Within LAK on r2SCAN geometries, an O atom (bonded to 2 In and 1 Ga; 3.45 Å from the defect) at an O vacancy (charge 0; the missing O was bonded to 3 In and 1 Ga; nearest metals In at 2.0 Å, Ga at 2.0 Å, In at 2.2 Å, In at 2.5 Å and Zn at 3.5 Å) in low-density non-crystalline InGaZnO4 (mass density 4.75 g/cm³) (remark: such values missed their lab check; a learned potential made the glass) is found to have a ¹⁷O C_Q of 3.74 MHz.
Within ωB97X-D3(BJ), gaseous WCl5(OEt)⁺ (doublet, cation of: pentachloro(ethoxo)tungsten) (remark: the ion is at best metastable) is found to have a largest Cl–W–O bond angle of 168 degrees.